Calculated properties

| compound | space group | theory | result |
|---|---|---|---|
| lithium protactinium palladium arsenide (LiPaPd2As2) | P-3m1, no. 164 | r²SCAN with spin–orbit coupling | hole-band spin splitting 0.00 meV; valence-band spin-splitting coefficient α 0.00 eV Å; CB spin splitting 0.00 meV; SOC-induced spin-splitting parameter α (conduction band) 0.00 eV Å |
| C12H8Br2MnN4 | Pnnm | r²SCAN+rVV10 shifted to the HSE06 gap | n_a(589 nm) 1.91; refractive index for 589 nm light polarised parallel to the b-axis 1.95; refractive index n in the crystallographic c direction at λ = 589 nm 1.59 |
| intermetallic Sc3PtAu2 | P4/mmm, no. 123 | r2SCAN | spectral position of the reflectivity minimum 470 nm; dip reflectance 21 % |
| CH3NH3AsO2·H2O | P21, no. 4 | r²SCAN+rVV10 | C 2p orbital occupancy per atom 3.1; VBM-referenced center of mass of the occupied C 2p partial DOS -5.24 eV; H 1s orbital occupancy per atom 0.5; VBM-referenced center of mass of the occupied H 1s partial DOS -6.17 eV; As 4s orbital occupancy per atom 1.3; VBM-referenced center of mass of the occupied As 4s partial DOS -6.99 eV |